Simulation summary

RPBE//rev-vdW-DF2 run on CHCCHCCCHCHO on the (10-11) surface of ruthenium (remark: the same calculation in rev-vdW-DF2 missed its lab check) finished: energy of adsorption (negative = exothermic) = -5.29 eV, formation energy taking CH4(g), H2O(g) and H2(g) as reference states = 8.96 eV
ωB97M-V//r2SCAN+rVV10 run on EtOH adsorbed on bare GaAs(110), molecular adsorption, coverage 0.74 nm⁻² (remark: the same calculation in r2SCAN+rVV10 missed its lab check) finished: adsorption energy, defined as E(adsorbate/surface) − E(surface) − E(free adsorbate) = -1.11 eV
RPBE-D3//r2SCAN+rVV10 run on COS on trimethylsilylated α-cristobalite SiO2(101) (2.4 OSiMe3 and 2.4 OH per nm²), molecular adsorption, coverage 0.61 nm⁻² (remark: not checked against measurements; one of several forms of this termination; at best metastable, as a reacted form is lower in r2SCAN+rVV10) finished: adsorption energy, defined as E(adsorbate/surface) − E(surface) − E(free adsorbate) = -0.30 eV
rev-vdW-DF2//r2SCAN+rVV10 run on Si(nPr)Cl3 adsorbed on amorphous Al2O3 with 7.2 OH per nm², molecular adsorption, coverage 0.90 nm⁻² (remark: not checked against measurements; one small patch, and a learned potential made the glass; the surface is metastable, as it has a lower form; at best metastable, as a reacted form is lower in r2SCAN+rVV10; a bond of the surface opens) finished: adsorption energy, defined as E(adsorbate/surface) − E(surface) − E(free adsorbate) = -0.71 eV
optB88-vdW//rev-vdW-DF2 run on HCN adsorbate on RuAl(100), Al-terminated (remark: the same calculation in rev-vdW-DF2 missed its lab check) finished: energy of adsorption (negative = exothermic) = -1.50 eV, formation energy taking CH4(g), NH3(g) and H2(g) as reference states = 1.59 eV
RPBE//rev-vdW-DF2 run on MoF6 adsorbed on CH3-precovered Mo(110) with 3.6 CH3 per nm², surface cell area 1.12 nm² (remark: the same calculation in rev-vdW-DF2 missed its lab check on clean surfaces; it may split as it lands) finished: energy of adsorption (negative = exothermic) = -1.71 eV, ΔE_ads relative to the clean surface (positive = weaker adsorption) = -0.25 eV
RPBE-D3//r2SCAN+rVV10 run on AlCl3 adsorbed on Si(100)-(2×1), with one F on each dimer atom, coverage 0.85 per nm², intact (remark: not checked against measurements; counts from the monomer, though the vapour can be largely dimers; at best metastable, as a reacted form is lower in r2SCAN+rVV10) finished: adsorption energy, defined as E(adsorbate/surface) − E(surface) − E(free adsorbate) = -0.61 eV
RPA@PBEsol//r2SCAN+rVV10 run on H2S adsorbed on amorphous Si3N4 with 4.3 NH2 and 4.3 NH per nm², coverage 0.86 per nm², intact (remark: not checked against measurements; one small patch, and a learned potential made the glass; the surface is metastable, as it has a lower form) finished: adsorption energy, defined as E(adsorbate/surface) − E(surface) − E(free adsorbate) = -0.32 eV
rev-vdW-DF2//r2SCAN+rVV10 run on NH2 on an amorphous HfO2 film surface with [OH] = 6.7 nm⁻², molecular adsorption, coverage 0.84 nm⁻² (remark: not checked against measurements; one small patch, and a learned potential made the glass; at best metastable, as a reacted form is lower in r2SCAN+rVV10) finished: adsorption energy, defined as E(adsorbate/surface) − E(surface) − E(free adsorbate) = -0.96 eV
RPBE-D3//r2SCAN+rVV10 run on Zr(NMe2)4 adsorbed on a free sheet of graphene, coverage 0.77 per nm², intact (remark: not checked against measurements) finished: adsorption energy, defined as E(adsorbate/surface) − E(surface) − E(free adsorbate) = -0.69 eV
RPA@PBEsol//r2SCAN+rVV10 run on HfCl4 adsorbed on chlorinated rutile TiO2(110), with 2.6 terminal Cl and 2.6 bridging Cl per nm², coverage 0.87 per nm², intact (remark: not checked against measurements; depends on the slab's thickness) finished: adsorption energy, defined as E(adsorbate/surface) − E(surface) − E(free adsorbate) = -0.87 eV
rev-vdW-DF2 run on HCN* on Ni/Si-terminated NiSi(111) (remark: this method missed its lab check) finished: energy of adsorption (negative = exothermic) = -2.14 eV, formation energy taking CH4(g), NH3(g) and H2(g) as reference states = 1.08 eV
r2SCAN+rVV10//rev-vdW-DF2 run on TiBr4* on N/Ti-terminated TiN(100) (remark: the same calculation in rev-vdW-DF2 missed its lab check) finished: energy of adsorption (negative = exothermic) = -4.34 eV, ΔEf (vs. Ti(s), HBr(g), H2(g)) = -9.51 eV
RPBE-D3//r2SCAN+rVV10 run on HBr adsorbed on Ge(100)-(2×1), with one H on each dimer atom, coverage 0.78 per nm², intact (remark: not checked against measurements) finished: adsorption energy, defined as E(adsorbate/surface) − E(surface) − E(free adsorbate) = -0.21 eV
rev-vdW-DF2 run on CH3C(CH3)O adsorbed on Cu(111) (remark: this method missed its lab check) finished: energy of adsorption (negative = exothermic) = -0.45 eV, formation energy taking CH4(g), H2O(g) and H2(g) as reference states = 2.42 eV
ωB97M-V//r2SCAN+rVV10 run on iPrOH adsorbed on a free monolayer of MoS2, coverage 0.72 per nm², intact (remark: not checked against measurements) finished: adsorption energy, defined as E(adsorbate/surface) − E(surface) − E(free adsorbate) = -0.38 eV
rev-vdW-DF2 run on HCN on the (111) surface of iridium (remark: this method missed its lab check) finished: energy of adsorption (negative = exothermic) = -1.42 eV, formation energy taking CH4(g), NH3(g) and H2(g) as reference states = 1.79 eV
vdW-DF2 run on CH3F adsorption complex on clean Co(0001), molecular adsorption, coverage 1.19 nm⁻² (remark: the same calculation in r2SCAN+rVV10 missed its lab check) finished: adsorption energy, defined as E(adsorbate/surface) − E(surface) − E(free adsorbate) = -0.21 eV